First-principles data

* amorphous Si3N4 with F and NH surface densities of 4.3 and 4.3 nm⁻², respectively, etch step (*N)2(*NH)SiF + HCl(g) → (*N)(*NH)SiClF + *NH (HCl breaking the Si-N back bond (to *N)), cleavage of the 1.80 Å bond of the Si initially coordinated by F at 1.59 Å and N at 1.69, 1.80 and 1.84 Å, cell area 1.16 nm²: HSE06-D3(BJ)//r2SCAN+rVV10 (remark: one patch of a glass that a learned potential made; one site of one small amorphous model; the surface is metastable, as it has a lower form) calculated HOMO–LUMO gap of the thin slab before the step, including surface states 4.96 eV, vacuum-aligned HOMO level of the starting slab -6.93 eV, slab LUMO energy vs. vacuum before the reaction step -1.96 eV, calculated HOMO–LUMO gap of the thin slab at the transition state, including surface states 4.94 eV
* In2O3(111) (bixbyite, hydroxylated, 3.4 bridging OH per nm²), reaction O-H* + SiCl4 → O-SiCl3* + HCl (first ligand exchange), calculated in a cell of 1.78 square nanometers: HSE06-D3(BJ)//r2SCAN+rVV10 (remark: the saddle covers only a later part of the step) calculated HOMO–LUMO gap of the thin slab at the TS (including surface states) 2.72 eV
* otherwise H-terminated Si(110), reaction SnCl3* + H* → SnCl2* + HCl(g) (elimination from an adsorbed fragment; the group's Cl leaves with the other site's H, and its Sn atom bonds to that site) at two bonded surface atoms (Ge-SnCl3 and Ge-H), calculated in a cell of 1.25 square nanometers: HSE06-D3(BJ)//r2SCAN+rVV10 (remark: its k-points omit Γ, so the gap may be too wide) calculated HOMO–LUMO gap of the thin slab before reaction (including surface states) 2.44 eV, vacuum-referenced highest occupied level of the unreacted slab -6.52 eV, energy of the slab's lowest unoccupied state relative to the vacuum level before reaction -4.07 eV, calculated E_LUMO − E_HOMO of the thin slab after the step (surface states counted, any volatile product removed) 1.92 eV, energy of the slab's highest occupied state with respect to vacuum after reaction and desorption of any gaseous byproduct -6.20 eV, E_LUMO − E_vac of the slab after reaction, with any gaseous byproduct removed -4.28 eV
* otherwise clean 2×1-reconstructed Si(001) surface, reaction SnCl3* → SnCl2* + Cl* (decomposition of an adsorbed fragment; the group's Cl moves to a surface Si atom that is three or more bonds from its site, and its Sn atom bonds to a surface Si atom that is three or more bonds from its site) at neighbouring atoms of two dimers in one row (Si-SnCl3 and Si-Cl), calculated in a cell of 2.36 square nanometers: HSE06-D3(BJ)//r2SCAN+rVV10 (remark: a state with two lone dangling bonds may have a lower, spin-polarized form; its k-points omit Γ, so the gap may be too wide; the surface rearranged as it relaxed) calculated gap between the highest occupied and lowest unoccupied levels of the thin slab bearing the adsorbed products (surface states included) 1.04 eV
* 4H-SiC(0001) surface with each topmost Si atom terminated by one H atom, etch step (*C)3Si• + SF4(g) → (*C)3SiF + SF3(g) (the dangling bond taking F from SF4), computational cell spanning 0.98 nm² in the surface plane: HSE06-D3(BJ)//r2SCAN+rVV10 (remark: on the hexagonally stacked one of this polytype's two terraces) calculated HOMO–LUMO gap of the thin slab before the step, including surface states 2.21 eV, vacuum-aligned HOMO level of the starting slab -5.63 eV, slab LUMO energy vs. vacuum before the reaction step -3.42 eV, calculated HOMO–LUMO gap of the thin slab at the transition state, including surface states 0.85 eV
* hydroxylated α-cristobalite SiO2(101) (single silanols, 4.9 OH/nm²), reaction O-W(NtBu)2(NMe2)* + H2O + H2O → O-W(NtBu)2(OH)* + HNMe2 + H2O (co-reactant's ligand exchange; following O-H* + W(NtBu)2(NMe2)2 → O-W(NtBu)2(NMe2)* + HNMe2; the grafted W is bonded to one O of the surface), calculated in a cell of 1.63 square nanometers: HSE06-D3(BJ)//r2SCAN+rVV10 calculated HOMO–LUMO gap of the thin slab before reaction (including surface states) 5.08 eV, vacuum-referenced highest occupied level of the unreacted slab -6.15 eV, energy of the slab's lowest unoccupied state relative to the vacuum level before reaction -1.07 eV, calculated HOMO–LUMO gap of the thin slab at the TS (including surface states) 4.50 eV, calculated E_LUMO − E_HOMO of the thin slab after the step (surface states counted, any volatile product removed) 5.30 eV, energy of the slab's highest occupied state with respect to vacuum after reaction and desorption of any gaseous byproduct -6.84 eV
* Ge(111), with one H on each top Ge atom, etch step (*Ge)SiH2F + HF(g) → *GeH + SiH2F2(g) (HF breaking the last Si-Ge back bond), 1.25 nm² cell: HSE06-D3(BJ)//r2SCAN+rVV10 (remark: its k-points omit Γ, so the gap may be too wide) calculated HOMO–LUMO gap of the thin slab before the step, including surface states 1.82 eV, vacuum-aligned HOMO level of the starting slab -4.96 eV, slab LUMO energy vs. vacuum before the reaction step -3.14 eV, calculated HOMO–LUMO gap of the thin slab at the transition state, including surface states 1.83 eV, calculated post-step slab gap (thin slab, incl. surface states, free of gaseous products) 1.82 eV, E_HOMO − E_vac of the slab (after the step, any gaseous product desorbed) -4.87 eV
* bare (110) surface of GaAs, etch step (*As)2(*AsH)GaBr → the surface without it + GaBr(g) (GaBr leaving; once the site has reacted with 1 HBr), computational cell spanning 1.35 nm² in the surface plane: HSE06-D3(BJ)//r2SCAN+rVV10 (remark: its k-points omit Γ, so the gap may be too wide) calculated HOMO–LUMO gap of the thin slab before the step, including surface states 2.05 eV, vacuum-aligned HOMO level of the starting slab -5.94 eV, slab LUMO energy vs. vacuum before the reaction step -3.89 eV, calculated post-step slab gap (thin slab, incl. surface states, free of gaseous products) 1.75 eV, E_HOMO − E_vac of the slab (after the step, any gaseous product desorbed) -5.64 eV, E_LUMO of the reacted slab (E_vac = 0, any gas product removed) -3.89 eV
* bare α-Al2O3(0001), reaction Ta(NtBu)(NEt2)3 → Ta(NtBu)(NEt2)2* + NEt2* (dissociative adsorption), calculated in a cell of 1.37 square nanometers: r2SCAN+rVV10 calculated HOMO–LUMO gap of the thin slab before reaction (including surface states) 5.36 eV, calculated HOMO–LUMO gap of the thin slab at the TS (including surface states) 2.89 eV, calculated gap between the highest occupied and lowest unoccupied levels of the thin slab bearing the adsorbed products (surface states included) 2.66 eV